{"formula": "transition state of the gas-phase protolysis Ru(C2H5)Cp(CO)2 + N2H4 → Ru(NH2NH)(C2H5)(CO)2 + CpH", "case": "singlet PES", "xc": "ωB97X-D3(BJ)", "magnitude of the imaginary vibrational frequency [cm^-1]": 1354, "Hirshfeld partial charge summed over the first reactant's atoms [e]": -0.17}
{"formula": "the transition state of the gas-phase protolysis MoO2Cl2 + HI → MoO2ClI + HCl", "case": "singlet path", "xc": "ωB97X-D3(BJ)", "magnitude of the imaginary vibrational frequency [cm^-1]": 618, "Hirshfeld partial charge summed over the first reactant's atoms [e]": -0.11}
{"formula": "Σ33(714)[112̄] symmetric tilt GB in bcc Mo", "xc": "RPBE", "remark": "the same calculation in r2SCAN missed its lab check", "interfacial energy of the grain boundary [J/m^2]": 1.999}
{"formula": "the transition state of the gas-phase abstraction WO2Cl2 + H → WO2Cl + HCl", "case": "doublet path", "xc": "ωB97X-D3(BJ)", "magnitude of the imaginary vibrational frequency [cm^-1]": 552, "W–H bond length (additional bond between the reactants) [Å]": 2.09, "W–H Mayer BO (additional inter-reactant bond)": 0.28, "Hirshfeld partial charge summed over the first reactant's atoms [e]": -0.11, "net spin population (α − β) on the first reactant moiety": 0.92}